Within PBE, monoclinic TiSi3O8 [C2/m] (+0.75% (010) biaxial strain) is found to have a distance from Ti to its farthest first-shell neighbor of 2.001 Å and a lattice strain Δd/d0 of the (010) planes of -0.429 %.
Within LDA, gallium(III) phosphide (in the InP lattice) is found to have a bulk modulus B of 23 GPa. Experiment gives unstrained GaP (cubic, F-43m) a bulk modulus of 89 GPa.
A freestanding sheet of zinc thioaluminate was studied in rev-vdW-DF2, where its ionization potential (IP) equals 5.07 eV.
Within PBEsol, LiSbS2 [C2/c] (-0.8% uniaxial strain along [010]) is found to have an average volume per atom of 19.6 Å3/atom.